formula; case; functional; remark; electric field in the film perpendicular to the interfaces (positive in the polarisation direction) [MV/cm]
capacitor at V = 0 (film: wurtzite Al0.67Sc0.33N (0001), both electrodes: TiN (111) with Ti termination); 8 cation planes thick, ordered alloy with zigzag chains of the rarer cation, rock-salt TiN strained to fit the film, abrupt single-domain model, with Hf in place of all the outermost cations at its top interface, polarized away from the top interface; LDA on r2SCAN+rVV10 geometries; "not checked against measurements; the electrode is strained by up to 5.6%"; 5.5